Simulation summary

Within r2SCAN+rVV10, NiSnBr6 [P-31c] is found to have a volume of 28.2 Å3/atom.
Within r²SCAN, orthorhombic Co7Ge [Pmm2] is found to have a compression modulus of 206 GPa.
Within r2SCAN+rVV10, the (1 1 0) surface of tetragonal Cu3GeSe4 [I-42m] is found to have a surface energy γ of 0.64 J/m^2.
monoclinic La3RhSe2 [C2/m] (spin-orbit: if heavy) was studied in r²SCAN, where its Allen-Dynes logarithmic average frequency ωln (r2SCAN, any SOC correction included) equals 8.4 meV, its clean-limit London penetration depth (r2SCAN, with any spin-orbit correction) equals 116 nm, its ξ0 (clean limit, r2SCAN + any SOC correction) equals 855 nm and its r2SCAN λ⟨ω²⟩ with spin-orbit correction where applied equals 47 meV².
Y3Ge4 [Cmcm] was studied in r²SCAN, where its spectral bandwidth of optical hyperbolicity equals 0.00 eV, its chroma in the L*a*b* color space equals 4, its lightness index L* equals 76, its CIE a* equals 4, its b* color value (+ yellow, − blue) equals -1 and its plasma energy (minimum over polarisation directions) equals 2.60 eV.
rutile-type PdF2 [P42/mnm] was studied in HSE, where its computed energy gap equals 3.23 eV.
orthorhombic SrMgCu10 [Pmmm] was studied in r²SCAN, where its shear modulus equals 43 GPa and its modulus of elasticity equals 114 GPa.
The (0 1 5) surface of orthorhombic CuSi [Immm] was studied in r²SCAN (remark: perhaps lowered by a distortion), where its surface energy γ equals 0.99 J/m^2.
LuMn6Ge6 [P6/mmm] was studied in r²SCAN, where its shear modulus equals 99 GPa and its modulus of elasticity equals 240 GPa.
La3YO6 [Ia-3] was studied in HSE, where its computed minimum direct band gap equals 4.80 eV, its density equals 5.74 g/cm^3 and its formation energy with respect to competing phases equals 21 meV per atom.
trigonal Ca4V2O9 [P-3c1] was studied in r²SCAN, where its computed energy gap equals 2.36 eV.
LaIrAs [I41md] was studied in GGA-PBEsol, where its shear modulus equals 35 GPa and its modulus of elasticity equals 97 GPa.
monoclinic bismuth disulfide [C2/m] was studied in r2SCAN+D4, where its shear modulus equals 19 GPa and its modulus of elasticity equals 49 GPa.
Within r²SCAN, the (1 0 0) surface of orthorhombic TmCoSi2 [Cmcm] (ISPIN = 1) is found to have an electron work function of 4.25 eV.
Within GGA-PBEsol, monoclinic Cd2Zn2Te3Se [C2] (temperature: 300) is found to have a lattice thermal conductivity along the most conductive direction at room temperature from the Boltzmann transport equation with PBEsol of 4.87 W m-1 K-1, a κl,avg (300 K, isotopically pure, BTE, PBEsol) of 4.83 W m-1 K-1, a PBEsol-BTE ratio of four-phonon to total scattering for heat-transporting modes at room temperature of 18.7 %, a mean free path at which the normalised cumulative κph reaches 0.5 at room temperature in PBEsol BTE calculations of 127.4 nm, a lattice thermal conductivity along the a axis at room temperature from the Boltzmann transport equation with the PBEsol functional of 4.62 W m-1 K-1 and a b-axis lattice thermal conductivity κ_lat at room temperature (PBEsol, phonon BTE) of 4.82 W m-1 K-1.
monoclinic GeTe3 [P2_1/c] (gap: own, wavelength: 589, thickness: 500) was studied in r2SCAN with independent particles and HSEsol's gap, where absorption reaches 1 per μm (remark: by direct transitions alone, 0.21 eV above the indirect gap), where its absorption onset (α = 1 μm⁻¹) equals 0.88 eV.